At the r²SCAN level, an O vacancy near the interface of nitrided SiO2 on Si(001) (2.7 Å into the amorphous SiO2 from interface 1, at a site bonded to 2 Si) (remark: one site in one model; shallow levels aren't counted) shows a charge state of lowest formation energy over the whole Si band gap of 0.00 e.